## BaTeSe2 (#99)
PBEsol results
density of states within about 0.4 eV of the Fermi level: 0.249 states/eV per atom

## Sr3La4O9 (#146), neutral point defect V_O (site 2 of 3), 32-atom supercell, referenced to the pure elements
PBEsol results
formation energy: 5.82 eV

## Ta2SnO6 (C2/m), (110) surface, 10.6 Å film
HISS results
ionization potential: 8.26 eV

## Cs2BaCd2Se4(010) (#12), 6.7 Å thick film
r2SCAN results
electron affinity: 2.53 eV

## ordered HfS1.5Se0.5 (#11), neutral point defect H_i, calculated in a cell of 24 atoms
r²SCAN+D3(BJ) results
calculated widest gap near the Fermi level: 0.869 eV
calculated gap between filled and empty levels: 0.000 eV

## Mg4Zn2S4TeSe (#8)
PBEsol results
static dielectric constant: 8.0

## Pd7Au5(100) (#12), 12.8 Å thick film
PBEsol results
work function: 5.35 eV

## baddeleyite-type titanium(IV) oxide, point defect Rh_Ti, on 1 of 8 sublattice sites
PBEsol+DMFT results
largest lasting moment of a d shell in the paramagnet: 0.802 μB
largest instantaneous moment of a d shell: 1.410 μB

## Ba3Ti2SnO9 (#35)
HSE06 results
calculated widest gap near the Fermi level: 4.072 eV
calculated gap between filled and empty levels: 4.072 eV

## Nb2C (P-3m1), Cu substituting for Nb, 1 in 18
HSE06 results
density of states within about 0.4 eV of the Fermi level: 0.278 states/eV per atom

## Ag4Al3 (#166)
EAM (force field) results
volume: 16.8 Å³ per atom

## Ba2SrO3 (Fddd)
r2SCAN results
calculated widest gap near the Fermi level: 2.701 eV
calculated gap between filled and empty levels: 2.701 eV

## Ti6Fe3CoZn2 (#107)
PBEsol results
net magnetic moment: 0.06 μB per atom

## Ag2CuAl2 (#44), neutral point defect Ag_Al (next to 2 Ag, 6 Al and 4 Cu), 35-atom supercell, referenced to the pure elements
r2SCAN results
remark: doubtful
formation energy: 0.37 eV

## sudovikovite (platinum(IV) selenide), point defect Y_Pt, on 1 of 9 sublattice sites
r²SCAN+D3(BJ) results
remark: doubtful
substitution energy: -2.52 eV

## InPS2Se2 (#5)
PBEsol results
remark: without LO-TO splitting
highest zone-center phonon frequency: 532 cm⁻¹

## Al3In2GaN2As4 (Cm)
r2SCAN results
remark: doubtful: the cell and its end members may not have kept one structure
energy of mixing from In5GaN2As4 and Al5GaN2As4 in the Cm structure: 58.52 meV/atom

## In3Ga4AlN8 (R3m), Pb substituting for In (site 2 of 3), 1 in 9
PBEsol results
substitution energy: 2.15 eV

## Rh2Pd (#139), point defect Ru_Rh, on 1 of 18 sublattice sites
HSE06 results
density of states within about 0.4 eV of the Fermi level: 1.075 states/eV per atom

## CsH2SI (#11), point defect Te_I, on 1 of 6 sublattice sites
HSE06 results
calculated widest gap near the Fermi level: 2.299 eV
calculated gap between filled and empty levels: 1.243 eV
net spin moment of the cell: 1 μB
largest spin moment on one atom: 0.573 μB

## InAu2Bi (Pmma)
PBEsol results
density of states within about 0.4 eV of the Fermi level: 0.397 states/eV per atom

## ordered Hf0.5Zr0.5Zn (#123), point defect Na_Zr, on 1 of 8 sublattice sites
PET-OMat-S+D3(BJ) (machine-learned potential) results
substitution energy: 1.54 eV

## 1T-vanadium(IV) selenide
rev-vdW-DF2 results
density of states within about 0.4 eV of the Fermi level: 0.662 states/eV per atom
spin polarisation near the Fermi level: 3.30 %
largest spin moment on one atom: 0.454 μB

## LaPdBi2 (C2/m), Mg substituting for Bi (4-fold site), 1 in 16
BEEF-vdW results
remark: doubtful: it includes the strain energy of another functional's geometry
substitution energy: 0.04 eV